Simulation summary

ωB97M-V/SMD//B3LYP-D4 with no outer waters gives [Sr(C6H4O2)(H2O)6] dissolved in water (distorted dodecahedral, singlet, ligand bound by 2 phenolic O; ligand, in any protonation state: catecholate) an orbital energy of the HOMO of -7.061 eV, a LUMO energy (may be a diffuse state) of 0.414 eV, a Gibbs energy of solvation in a continuum solvent of -236.9 kJ mol⁻¹ and a molecular dipole moment of 22.47 D.
PBEsol ΔSCF on r2SCAN+rVV10 geometries predicts that a C atom (in C3H7Si; bonded to 2 H and 2 C) of reacted Si(nPr)Cl3 (split into C3H7Si (on W) and 3 × Cl (on W)) on adsorbate-free W (110) facet (coverage 0.88 per nm²) (remark: not checked against measurements; other products may be lower; a charge-transfer final state, so the main line may lie higher) has a core-level C 1s binding-energy shift (relative to C bonded to 2 H and 2 C in gaseous Si(nPr)Cl3, after adding the adsorbate-free surface's work function) of -1.28 eV.
scalar-relativistic MP2 gives the P–Pd pair (neutral atoms, isolated) (lowest electronic state found, head-on collision, by centre-of-mass energy) (remark: not checked against measurements) a distance of closest approach at 1000 eV of 0.541 angstrom and a distance of closest approach at 3000 eV of 0.3697 angstrom.
transition-state theory on r2SCAN+rVV10 gives the reaction HfCl4 → HfCl3* + Cl* on bare (110) face of copper (1.08 nm² cell, gas at 10 Pa) (remark: this method missed its lab check on sticking probabilities; the product can fall back, so it assumes a further step that takes 1 s; the saddle may be that of another motion) a log10(r_net / s⁻¹) per site at 150 °C, competing reactions neglected of -5.2, a log10(r_net / s⁻¹) per site at 250 °C, competing reactions neglected of -3.9, a log10(r_net / s⁻¹) per site at 350 °C, competing reactions neglected of -3.1 and a log10(r_net / s⁻¹) per site at 450 °C, competing reactions neglected of -2.5.
binary-encounter-Bethe (BEB) theory on Hartree-Fock orbitals with an ωB97M-V threshold predicts that gaseous SeH(SH) (name: hydrido(sulfanyl)selenium) (remark: not checked against measurements) has a total ionization cross section at an incident electron energy of 10 eV of 0.0976 Å², a total ionization cross section at an incident electron energy of 12 eV of 0.794 Å², a total ionization cross section at an incident electron energy of 15 eV of 2.11 Å², a total ionization cross section at an incident electron energy of 20 eV of 4.31 Å², a total ionization cross section at an incident electron energy of 30 eV of 6.88 Å² and a total ionization cross section at an incident electron energy of 50 eV of 8.54 Å².
HISS predicts that As on Si's site next to a vacancy of C in 4H-SiC (P63mc) (on the hexagonal site of Si and the quasi-cubic site of C, net spin 0 μB at charge +3 and 1 μB at charge +2) (remark: the pair isn't bound at some charges; such barriers missed their lab check, and real ones can be far lower) has a ΔEb for hole capture, q = +2 (classical, from potential energy curves along the configuration coordinate) of 0.12 eV and a Marcus hole-capture barrier, q = +2 of 0.12 eV.
harmonic transition-state theory on optB88-vdW//rev-vdW-DF2 gives the reaction Al(dmap)Cl2* → AlCl2* + dmap* on Al-terminated θ-CuAl2(001) (dmap: 1-dimethylamino-2-propoxide) (remark: the same calculation in rev-vdW-DF2 missed its lab check on barriers) a log10 kf(200 °C) in s⁻¹ of -3.3, a log10 kf(300 °C) in s⁻¹ of -0.3, a log10 kf(400 °C) in s⁻¹ of 1.8, a log10 of the reverse rate constant in s⁻¹ at 300 °C, per site at unit coverages of 1.5 and a log10 of the reaction probability per gas-surface collision at 300 °C of -1.6.
rev-vdW-DF2 gives the reaction HI* → H* + I* on Ni/Si-terminated NiSi(111) (remark: not checked against measurements) a ΔE of reaction with adsorbates at infinite separation of -1.89 eV.